DFT results

DFT (r2SCAN) run on La4MgCo (#15) finished: occupation n_5d per La atom = 2.5, centroid of the occupied La 5d PDOS (EF = 0) = -1.26 eV, occupation n_4f per La atom = 0.1, centroid of the occupied La 4f PDOS (EF = 0) = -1.08 eV, occupation n_3d per Co atom = 7.8, centroid of the occupied Co 3d PDOS (EF = 0) = -1.89 eV
DFT (r2SCAN) run on NdOs4B4 (#86) finished: (ρλ)_max (worst transport axis) = 21.9 ×10⁻¹⁶ Ω m²
DFT (r2SCAN) run on LaPdZn11 (C2/m) finished: occupation n_3d per Zn atom = 10, centroid of the occupied Zn 3d PDOS (EF = 0) = -7.56 eV
DFT (r2SCAN) run on Ba2Zn4GaSi3 (#115) finished: unscreened Drude plasma energy = 3.75 eV, minimum unscreened plasma energy over polarizations = 1.58 eV, first (lowest) plasmon energy = 12.33 eV, solar absorptance αs (opaque) = 46 %, daylight transmission at 10 nm thickness = 23 %, spectral extent of optical hyperbolicity = 0.00 eV
DFT (r2SCAN) run on MnAu8Ga2 (#2) finished: avg. Bader vol. (Mn) = 11.7 Å³, avg. Bader vol. (Au) = 19.7 Å³, avg. Bader vol. (Ga) = 11.9 Å³
DFT (r2SCAN) run on TiPd5In2 (#139) (remark: metallic, and in good metals electrons carry most of the heat) finished: B/G = 2.68, compressional wave velocity = 4.76 km s⁻¹, transverse elastic wave velocity vt = 2.38 km s⁻¹, average sound velocity = 2.67 km s⁻¹, Debye temperature = 315 K, lower limit of lattice thermal conductivity = 0.83 W/(m K)
r²SCAN+rVV10 run on C13H14Cl2SiZr (#2) finished: E_f = -0.23 eV/atom
DFT (r2SCAN) run on La3Pd3Ga (#12) finished: Vzz at the Ga nucleus = 4.62 ×10²¹ V/m², asymmetry parameter of the electric field gradient at Ga = 0.16, absolute value of the nuclear quadrupole coupling constant of gallium = 19.1 MHz, highest Ga NQR frequency = 9.58 MHz
DFT (r2SCAN) run on Ti5CuSb2 (#140) finished: elastic shear modulus = 61.1 GPa, Young's modulus E = 157 GPa, Poisson coefficient = 0.29, density = 6.53 g cm⁻³, bulk modulus under hydrostatic loading = 122 GPa, universal anisotropy index A^U = 0.55
DFT (r2SCAN) run on CaTiSeO6 (#163) finished: in-plane (ab) hole effective mass = 5.3 m_0, c-axis hole effective mass = 7.8 m_0
r²SCAN+rVV10 run on AgBSe2 (#15) finished: elastic shear modulus = 15.2 GPa, Young's modulus E = 38.4 GPa, Poisson coefficient = 0.27, density = 5.84 g cm⁻³, bulk modulus under hydrostatic loading = 12.2 GPa, universal anisotropy index A^U = 5.9
DFT (r2SCAN) run on Sr2Pd3SnAs4 (#115) finished: occupation n_4d per Pd atom = 9.3, centroid of the occupied Pd 4d PDOS (EF = 0) = -3.38 eV, occupation n_5s per Sn atom = 1.5, centroid of the occupied Sn 5s PDOS (EF = 0) = -7.40 eV, occupation n_5p per Sn atom = 2.4, occupation n_4s per As atom = 1.7